DFT results

crystal; space group; system; theory; ionization energy [eV]
Ga1 Ge2 Te1(0001) surface; P3̄m1; -; DFT (r2SCAN); 4.97
orthorhombic Ca₂Si(001) surface; -; -; DFT (r2SCAN); 2.67
Ca1 Cl1 O3 Sc1 Sr1(001) surface; P4/nmm; -; r2SCAN+rVV10; 6.91
In13 P11 S3(010) surface; Cc; -; r2SCAN+rVV10; 5.75
BaCdInBi2; R-3m; (10-17) surface; r2SCAN+rVV10; 3.93
K2 Na3 P3 Si1(101) surface; P2₁/c; -; DFT (r2SCAN); 2.68
B1 N2 O3 Y3(112̄0) surface; P6̄m2; -; DFT (r2SCAN); 3.66
O2 Zr1(001) surface; C2/m; -; DFT (r2SCAN); 6.77